Simulation summary

- wurtzite-derived Mg$_{2}$PN$_{3}$: AMSET without the carriers' screening of phonons (r2SCAN's bands fitted to HSE06's, with spin-orbit coupling) AMSET-calculated hole mobility μ$_{h}$ at 900 K 3 cm² V⁻¹ s⁻¹, AMSET-calculated p-type power factor maximized over carrier concentration at 900 K 6.3 μW/(cm K²), Seebeck coefficient calculated with AMSET at 900 K and a hole concentration of 10¹⁹ cm⁻³ 515 μV K⁻¹, peak p-type ZT at 900 K with an assumed lattice thermal conductivity 0.43, AMSET hole mobility along the second-best axis at 900 K 2 cm² V⁻¹ s⁻¹, polar optical phonon scattering rate of holes in the pure crystal at 900 K 434.1 per ps
- lead hexaselenohypodiphosphate (#14): AMSET without the carriers' screening of phonons (r2SCAN's bands fitted to HSE06's, with spin-orbit coupling) AMSET-calculated hole mobility μ$_{h}$ at 900 K 1 cm² V⁻¹ s⁻¹, AMSET-calculated p-type power factor maximized over carrier concentration at 900 K 2.6 μW/(cm K²), Seebeck coefficient calculated with AMSET at 900 K and a hole concentration of 10¹⁹ cm⁻³ 577 μV K⁻¹, peak p-type ZT at 900 K with an assumed lattice thermal conductivity 0.22, AMSET hole mobility along the second-best axis at 900 K 0.0 cm² V⁻¹ s⁻¹, polar optical phonon scattering rate of holes in the pure crystal at 900 K 954.8 per ps
- CBTS (#152), temperature: 900, bands: hse06, carriers: holes, doping: 19: AMSET without the carriers' screening of phonons (r2SCAN's bands fitted to HSE06's, with spin-orbit coupling) AMSET-calculated hole mobility μ$_{h}$ at 900 K 4 cm² V⁻¹ s⁻¹, AMSET hole mobility along the second-best axis at 900 K 5 cm² V⁻¹ s⁻¹, relative contribution of polar optical phonons to hole scattering in the pure crystal at 900 K 99 %, polar optical phonon scattering rate of holes in the pure crystal at 900 K 244.1 per ps, AMSET carrier mobility at a p-type doping level of 10¹⁹ cm⁻³ and T = 900 K 4 cm² V⁻¹ s⁻¹, AMSET-predicted p-type electrical conductivity at a carrier density of 10¹⁹ cm⁻³ and T = 900 K 6 S/cm
- Ag$_{2}$InGaS$_{4}$ (#82): AMSET without the carriers' screening of phonons (r2SCAN's bands fitted to HSE06's, with spin-orbit coupling) AMSET-calculated hole mobility μ$_{h}$ at 900 K 3 cm² V⁻¹ s⁻¹, AMSET-calculated p-type power factor maximized over carrier concentration at 900 K 9.8 μW/(cm K²), Seebeck coefficient calculated with AMSET at 900 K and a hole concentration of 10¹⁹ cm⁻³ 549 μV K⁻¹, peak p-type ZT at 900 K with an assumed lattice thermal conductivity 0.62, AMSET hole mobility along the second-best axis at 900 K 3 cm² V⁻¹ s⁻¹, polar optical phonon scattering rate of holes in the pure crystal at 900 K 341.0 per ps
- Ba$_{3}$GaN$_{3}$ (#176): AMSET without the carriers' screening of phonons (r2SCAN's bands fitted to HSE06's, with spin-orbit coupling) AMSET-calculated hole mobility μ$_{h}$ at 900 K 2 cm² V⁻¹ s⁻¹, AMSET-calculated p-type power factor maximized over carrier concentration at 900 K 6.7 μW/(cm K²), Seebeck coefficient calculated with AMSET at 900 K and a hole concentration of 10¹⁹ cm⁻³ 540 μV K⁻¹, peak p-type ZT at 900 K with an assumed lattice thermal conductivity 0.48, AMSET hole mobility along the second-best axis at 900 K 0.0 cm² V⁻¹ s⁻¹, polar optical phonon scattering rate of holes in the pure crystal at 900 K 474.9 per ps
- cesium telluride (#62): AMSET without the carriers' screening of phonons (r2SCAN's bands fitted to HSE06's, with spin-orbit coupling) AMSET-calculated hole mobility μ$_{h}$ at 900 K 0.0 cm² V⁻¹ s⁻¹, AMSET-calculated p-type power factor maximized over carrier concentration at 900 K 0.2 μW/(cm K²), Seebeck coefficient calculated with AMSET at 900 K and a hole concentration of 10¹⁹ cm⁻³ 583 μV K⁻¹, peak p-type ZT at 900 K with an assumed lattice thermal conductivity 0.02, AMSET hole mobility along the second-best axis at 900 K 0.0 cm² V⁻¹ s⁻¹, polar optical phonon scattering rate of holes in the pure crystal at 900 K 3078.6 per ps
- Zn5Se4S (I-4), temperature: 900, bands: hse06, carriers: holes, doping: 19: AMSET without the carriers' screening of phonons (r2SCAN's bands fitted to HSE06's, with spin-orbit coupling) AMSET-calculated hole mobility μ$_{h}$ at 900 K 8 cm² V⁻¹ s⁻¹, AMSET hole mobility along the second-best axis at 900 K 8 cm² V⁻¹ s⁻¹, relative contribution of polar optical phonons to hole scattering in the pure crystal at 900 K 96 %, polar optical phonon scattering rate of holes in the pure crystal at 900 K 246.8 per ps, AMSET carrier mobility at a p-type doping level of 10¹⁹ cm⁻³ and T = 900 K 7 cm² V⁻¹ s⁻¹, AMSET-predicted p-type electrical conductivity at a carrier density of 10¹⁹ cm⁻³ and T = 900 K 12 S/cm
- tetragonal lead titanate: AMSET without the carriers' screening of phonons (r2SCAN's bands fitted to HSE06's, with spin-orbit coupling) AMSET-calculated hole mobility μ$_{h}$ at 900 K 6 cm² V⁻¹ s⁻¹, AMSET-calculated p-type power factor maximized over carrier concentration at 900 K 6.1 μW/(cm K²), Seebeck coefficient calculated with AMSET at 900 K and a hole concentration of 10¹⁹ cm⁻³ 412 μV K⁻¹, peak p-type ZT at 900 K with an assumed lattice thermal conductivity 0.39, AMSET hole mobility along the second-best axis at 900 K 8 cm² V⁻¹ s⁻¹, polar optical phonon scattering rate of holes in the pure crystal at 900 K 428.9 per ps
- ordered In$_{0.75}$Ga$_{0.25}$N (#8): AMSET without the carriers' screening of phonons (r2SCAN's bands fitted to HSE06's, with spin-orbit coupling) AMSET-calculated hole mobility μ$_{h}$ at 900 K 6 cm² V⁻¹ s⁻¹, AMSET-calculated p-type power factor maximized over carrier concentration at 900 K 23.2 μW/(cm K²), Seebeck coefficient calculated with AMSET at 900 K and a hole concentration of 10¹⁹ cm⁻³ 542 μV K⁻¹, peak p-type ZT at 900 K with an assumed lattice thermal conductivity 1.05, AMSET hole mobility along the second-best axis at 900 K 6 cm² V⁻¹ s⁻¹, polar optical phonon scattering rate of holes in the pure crystal at 900 K 177.2 per ps
- Mg$_{2}$ZnBN$_{3}$ (#194): AMSET without the carriers' screening of phonons (r2SCAN's bands fitted to HSE06's, with spin-orbit coupling) AMSET-calculated hole mobility μ$_{h}$ at 900 K 5 cm² V⁻¹ s⁻¹, AMSET-calculated p-type power factor maximized over carrier concentration at 900 K 8.8 μW/(cm K²), Seebeck coefficient calculated with AMSET at 900 K and a hole concentration of 10¹⁹ cm⁻³ 484 μV K⁻¹, peak p-type ZT at 900 K with an assumed lattice thermal conductivity 0.56, AMSET hole mobility along the second-best axis at 900 K 8 cm² V⁻¹ s⁻¹, polar optical phonon scattering rate of holes in the pure crystal at 900 K 380.9 per ps
- SnGe$_{2}$O$_{6}$ (#15): AMSET without the carriers' screening of phonons (r2SCAN's bands fitted to HSE06's, with spin-orbit coupling) AMSET-calculated hole mobility μ$_{h}$ at 900 K 0.0 cm² V⁻¹ s⁻¹, AMSET-calculated p-type power factor maximized over carrier concentration at 900 K 0.8 μW/(cm K²), Seebeck coefficient calculated with AMSET at 900 K and a hole concentration of 10¹⁹ cm⁻³ 646 μV K⁻¹, peak p-type ZT at 900 K with an assumed lattice thermal conductivity 0.07, AMSET hole mobility along the second-best axis at 900 K 0.0 cm² V⁻¹ s⁻¹, polar optical phonon scattering rate of holes in the pure crystal at 900 K 1422.8 per ps
- CaMg$_{5}$Sb$_{4}$ (#164): AMSET without the carriers' screening of phonons (r2SCAN's bands fitted to HSE06's, with spin-orbit coupling) AMSET-calculated hole mobility μ$_{h}$ at 900 K 18 cm² V⁻¹ s⁻¹, AMSET-calculated p-type power factor maximized over carrier concentration at 900 K 6.5 μW/(cm K²), Seebeck coefficient calculated with AMSET at 900 K and a hole concentration of 10¹⁹ cm⁻³ 322 μV K⁻¹, peak p-type ZT at 900 K with an assumed lattice thermal conductivity 0.42, AMSET hole mobility along the second-best axis at 900 K 10 cm² V⁻¹ s⁻¹, polar optical phonon scattering rate of holes in the pure crystal at 900 K 214.8 per ps
- Sc$_{2}$TiO$_{5}$ (#36): AMSET without the carriers' screening of phonons (r2SCAN's bands fitted to HSE06's, with spin-orbit coupling) AMSET-calculated hole mobility μ$_{h}$ at 900 K 1 cm² V⁻¹ s⁻¹, AMSET-calculated p-type power factor maximized over carrier concentration at 900 K 3.0 μW/(cm K²), Seebeck coefficient calculated with AMSET at 900 K and a hole concentration of 10¹⁹ cm⁻³ 556 μV K⁻¹, peak p-type ZT at 900 K with an assumed lattice thermal conductivity 0.25, AMSET hole mobility along the second-best axis at 900 K 0.0 cm² V⁻¹ s⁻¹, polar optical phonon scattering rate of holes in the pure crystal at 900 K 676.3 per ps
- wurtzite magnesium telluride: AMSET without the carriers' screening of phonons (r2SCAN's bands fitted to HSE06's, with spin-orbit coupling) AMSET-calculated hole mobility μ$_{h}$ at 900 K 5 cm² V⁻¹ s⁻¹, AMSET-calculated p-type power factor maximized over carrier concentration at 900 K 9.2 μW/(cm K²), Seebeck coefficient calculated with AMSET at 900 K and a hole concentration of 10¹⁹ cm⁻³ 496 μV K⁻¹, peak p-type ZT at 900 K with an assumed lattice thermal conductivity 0.59, AMSET hole mobility along the second-best axis at 900 K 4 cm² V⁻¹ s⁻¹, polar optical phonon scattering rate of holes in the pure crystal at 900 K 293.8 per ps
- CdAlSbSe (#160): AMSET without the carriers' screening of phonons (r2SCAN's bands fitted to HSE06's, with spin-orbit coupling) AMSET-calculated hole mobility μ$_{h}$ at 900 K 29 cm² V⁻¹ s⁻¹, AMSET-calculated p-type power factor maximized over carrier concentration at 900 K 11.0 μW/(cm K²), Seebeck coefficient calculated with AMSET at 900 K and a hole concentration of 10¹⁹ cm⁻³ 351 μV K⁻¹, peak p-type ZT at 900 K with an assumed lattice thermal conductivity 0.56, AMSET hole mobility along the second-best axis at 900 K 41 cm² V⁻¹ s⁻¹, polar optical phonon scattering rate of holes in the pure crystal at 900 K 120.9 per ps
- ordered Mg$_{0.75}$Zn$_{0.25}$O (#221): AMSET without the carriers' screening of phonons (r2SCAN's bands fitted to HSE06's, with spin-orbit coupling) AMSET-calculated hole mobility μ$_{h}$ at 900 K 3 cm² V⁻¹ s⁻¹, AMSET-calculated p-type power factor maximized over carrier concentration at 900 K 8.6 μW/(cm K²), Seebeck coefficient calculated with AMSET at 900 K and a hole concentration of 10¹⁹ cm⁻³ 536 μV K⁻¹, peak p-type ZT at 900 K with an assumed lattice thermal conductivity 0.60, AMSET hole mobility along the second-best axis at 900 K 3 cm² V⁻¹ s⁻¹, polar optical phonon scattering rate of holes in the pure crystal at 900 K 596.7 per ps
- Na$_{3}$TeF (#221), temperature: 900, bands: hse06, carriers: holes, doping: 19: AMSET without the carriers' screening of phonons (r2SCAN's bands fitted to HSE06's, without spin-orbit coupling) AMSET-calculated hole mobility μ$_{h}$ at 900 K 2 cm² V⁻¹ s⁻¹, AMSET hole mobility along the second-best axis at 900 K 2 cm² V⁻¹ s⁻¹, relative contribution of polar optical phonons to hole scattering in the pure crystal at 900 K 96 %, polar optical phonon scattering rate of holes in the pure crystal at 900 K 1092.9 per ps, AMSET carrier mobility at a p-type doping level of 10¹⁹ cm⁻³ and T = 900 K 2 cm² V⁻¹ s⁻¹, AMSET-predicted p-type electrical conductivity at a carrier density of 10¹⁹ cm⁻³ and T = 900 K 3 S/cm